Computed values

amorphous InGaZnO4 with 6.9 OH per nm², reaction O-SnMe3* + H2O → O-SnMe2(OH)* + CH4 (co-reactant's ligand exchange; following O-H* + SnMe4 → O-SnMe3* + CH4; the grafted Sn is bonded to one O of the surface), 1.16 nm² cell / rev-vdW-DF2//r2SCAN+rVV10 (remark: not checked against measurements; one patch of a glass that a learned potential made) / reactant adsorption energy (negative if bound) -0.65 eV / reaction energy ΔE, separated reactants → separated products -0.90 eV / ΔE$_{rxn}$ from the separated reactants to the adsorbed products, prior to desorption -1.00 eV / desorption energy E$_{des}$ (gaseous product) 0.10 eV
H-covered Ge(110), reaction GeH4(g) + H* → GeH3* + H2(g) (exchange with a surface group; the molecule's Ge atom gives one of its own H atoms to the leaving group, and takes the surface's) at a surface Ge atom, 1.36 nm² cell / rev-vdW-DF2//r2SCAN+rVV10 (remark: not checked against measurements) / reactant adsorption energy (negative if bound) -0.14 eV / reaction energy ΔE, separated reactants → separated products -0.40 eV / ΔE$_{rxn}$ from the separated reactants to the adsorbed products, prior to desorption -0.45 eV / desorption energy E$_{des}$ (gaseous product) 0.04 eV
β-Si3N4(0001) with 6.0 NH2 and 6.0 NH per nm², etch step (*N)HfF3 + H2O(g) → *NH + HfF3(OH)(g) (H2O breaking the last Hf-N back bond; once the site has reacted with 2 HF; Hf in place of the reacting Si atom; the site also has a dative bond to *NH2), 1.50 nm² cell / HSE06-D3(BJ)//r2SCAN+rVV10 with a ωB97M-V cluster correction (remark: not checked against measurements) / E$_{ads}$ of the reactant (negative if bound) -0.47 eV / overall reaction energy (isolated reactants to isolated products) 1.17 eV / ΔE (separated reactants → adsorbed products) -0.83 eV / desorption energy E$_{des}$ of the volatile product 1.99 eV
H-covered Si(111), reaction SiHCl(g) + H* → SiH2Cl* (insertion in a surface bond) at a surface Si atom, 1.15 nm² cell / r2SCAN+rVV10 (remark: not checked against measurements) / E$_{ads}$ before reaction (negative = bound) -0.77 eV / energy of reaction from isolated reactants to product -2.55 eV